Calculated properties

crystal  system  method  remark  result
low-density non-crystalline InGaZnO$_{4}$ (mass density 5.53 g/cm³)  Ga atom (neighbours O at 1.81, 1.84, 1.87 and 1.90 Å; nearest metal Zn at 3.18 Å; 4.14 Å from the defect) at an O vacancy holding one H (charge 0; as H on metal; the missing O was bonded to 4 In; nearest metals In at 2.2 Å, In at 2.3 Å, In at 2.6 Å, In at 2.7 Å and Ga at 3.6 Å)  HSE06 on r2SCAN geometries  a learned potential made the glass; this form is never the stable one in HSE06  net s spin on the atom (in its PAW sphere) 0.004 electrons; net p spin on the atom (in its PAW sphere) 0.005 electrons; net d spin on the atom (in its PAW sphere) 0.001 electrons
amorphous In-Ga-Zn-O (In:Ga:Zn = 1:4:1)  H atom (neighbours Ga at 1.60 Å (which has 3 O), In at 2.06 Å (5 O); nearest O at 2.66 and 2.69 Å) at an O vacancy holding one H (charge 0; as H on metal; the missing O was bonded to 1 In and 2 Ga; nearest metals Ga at 1.7 Å, In at 2.2 Å, Ga at 2.9 Å, Ga at 3.2 Å and Ga at 3.6 Å)  HSE06 on r2SCAN geometries  a learned potential made the glass; it may ionize in a larger cell; this form is never the stable one in HSE06  net s spin on the atom (in its PAW sphere) 0.001 electrons